Within GGA-PBEsol, Ir1 Mo1 O6 Ru1 (P3m1, #156) is found to have a wavenumber of the lowest-lying optical phonon at the Brillouin zone centre (negative if imaginary) of 148.0 cm^-1.
Within HSE, Cd3 Hg1 Te6 Zn2 (Cm, #8) (biaxially strained by +2% in the (100) plane) is found to have a wavenumber of the lowest-lying optical phonon at the Brillouin zone centre (negative if imaginary) of 28.98 cm^-1.
Within r²SCAN+rVV10, MoBr6 (R-3) is found to have a wavenumber of the lowest-lying optical phonon at the Brillouin zone centre (negative if imaginary) of 52.39 cm^-1.
Lu1 O2 Sc1 Yb6 (Fm-3m, #225) was studied in GGA-PBEsol, where its wavenumber of the lowest-lying optical phonon at the Brillouin zone centre (negative if imaginary) equals 49.90 cm^-1.
Within N12, Hf1 O6 Sn2 (P-31m, #162) (under uniaxial strain of -1.2% in the [0001] direction) is found to have a wavenumber of the lowest-lying optical phonon at the Brillouin zone centre (negative if imaginary) of 98.51 cm^-1, a mean electronic dielectric constant ε∞ of 4.371, a n∞ (orientational average) of 2.091 and a double refraction (ne − no) of -0.080.
In3 Te8 Y3 Zr1 (R-3m, #166) was studied in GGA-PBEsol, where its wavenumber of the lowest-lying optical phonon at the Brillouin zone centre (negative if imaginary) equals 35.63 cm^-1.
Within PET-OMat-S (machine-learned potential), Ag2 Rh5 (I4/mmm, #139) ([001] axis strained by +3%, remaining dimensions unchanged) is found to have a wavenumber of the lowest-lying optical phonon at the Brillouin zone centre (negative if imaginary) of 54.66 cm^-1.
In3PS3 (Cm) (on the lattice of In3AsS3) was studied in GGA-PBEsol, where its wavenumber of the lowest-lying optical phonon at the Brillouin zone centre (negative if imaginary) equals 38.90 cm^-1.
Within GGA-PBEsol, Ga2 Na2 O1 Se3 (C2, #5) (under uniaxial strain of +0.5% in the [010] direction) is found to have a wavenumber of the lowest-lying optical phonon at the Brillouin zone centre (negative if imaginary) of 59.36 cm^-1, a mean electronic dielectric constant ε∞ of 5.337 and a n∞ (orientational average) of 2.310.
LiSnAs (R-3m) (-2% biaxial strain in the (10-10) plane) was studied in SOGGA, where its wavenumber of the lowest-lying optical phonon at the Brillouin zone centre (negative if imaginary) equals 68.64 cm^-1.
Within r²SCAN, LaIn2AuO6 (P-1) is found to have a wavenumber of the lowest-lying optical phonon at the Brillouin zone centre (negative if imaginary) of 91.09 cm^-1, a mean electronic dielectric constant ε∞ of 4.998 and a n∞ (orientational average) of 2.236.
Sn4SiS4Se6 (P3m1) was studied in r²SCAN+D3(BJ), where its wavenumber of the lowest-lying optical phonon at the Brillouin zone centre (negative if imaginary) equals 13.26 cm^-1.
Experiment gives unstrained CuAlO2 (delafossite, R-3m) a thermal conductivity of 3.5 W/(m K) (298 K) and a thermal conductivity of 3.5 W/(m K) (298 K, bulk material). 2H delafossite CuAlO2 (biaxially strained by +1% in the (11-20) plane) was studied in GGA-PBEsol, where its wavenumber of the lowest-lying optical phonon at the Brillouin zone centre (negative if imaginary) equals 76.87 cm^-1, its lattice thermal conductivity at room temperature, averaged over x, y and z equals 54.34 W/(m·K), its lattice contribution to the thermal conductivity normal to the c axis at room temperature equals 47.96 W/(m·K), its lattice contribution to the c-axis thermal conductivity at room temperature equals 67.12 W/(m·K) and its directionally averaged lattice thermal conductivity at room temperature without isotope scattering equals 55.04 W/(m·K).
P5 Y1 (P2_1/m, #11) (under uniaxial strain of -0.8% in the [010] direction) was studied in MACE-MPA-0 (machine-learned potential), where its wavenumber of the lowest-lying optical phonon at the Brillouin zone centre (negative if imaginary) equals 88.63 cm^-1.
As1 Bi1 Se3 (R3m, #160) (pressure: 1 GPa) was studied in r²SCAN+D3(BJ), where its wavenumber of the lowest-lying optical phonon at the Brillouin zone centre (negative if imaginary) equals 38.22 cm^-1.
VTaCN (P-6m2) was studied in MACE-MPA-0 (machine-learned potential), where its wavenumber of the lowest-lying optical phonon at the Brillouin zone centre (negative if imaginary) equals 64.33 cm^-1.
Within GGA-PBEsol, O3 Te1 (R-3c, #167) (under uniaxial strain of +2% in the [0001] direction) is found to have a wavenumber of the lowest-lying optical phonon at the Brillouin zone centre (negative if imaginary) of 194.9 cm^-1.
Within rVV10, As1 Sn1 Te2 Zr2 (P-4m2, #115) is found to have a wavenumber of the lowest-lying optical phonon at the Brillouin zone centre (negative if imaginary) of 71.45 cm^-1.
Se3 Te1 W2 (P3m1, #156) (biaxially strained by -1.5% in the (0001) plane) was studied in rVV10, where its wavenumber of the lowest-lying optical phonon at the Brillouin zone centre (negative if imaginary) equals 21.07 cm^-1.
Within PET-MAD-S 1.6+D3(BJ) (machine-learned potential), NaAg4Cl5 (I4/mmm) (+1.5% uniaxial strain along [001]) is found to have a wavenumber of the lowest-lying optical phonon at the Brillouin zone centre (negative if imaginary) of 14.31 cm^-1.
Within vdW-DF3-opt1, rhombohedral S (R-3, #148) (pressure: 0.5 GPa) is found to have a wavenumber of the lowest-lying optical phonon at the Brillouin zone centre (negative if imaginary) of 114.5 cm^-1.
Within SevenNet-l3i5 (machine-learned potential), Cd1 Cu4 O6 Zn1 (Pmm2, #25) is found to have a wavenumber of the lowest-lying optical phonon at the Brillouin zone centre (negative if imaginary) of 63.26 cm^-1.
Within PET-OMat-S (machine-learned potential), Cd3 Mg3 S2 Se4 (P-3m1, #164) is found to have a wavenumber of the lowest-lying optical phonon at the Brillouin zone centre (negative if imaginary) of 41.36 cm^-1.
Within r²SCAN, GaAlB3N5 (R3m) is found to have a wavenumber of the lowest-lying optical phonon at the Brillouin zone centre (negative if imaginary) of 131.7 cm^-1, a mean electronic dielectric constant ε∞ of 4.793, a n∞ (orientational average) of 2.189 and a double refraction (ne − no) of -0.002.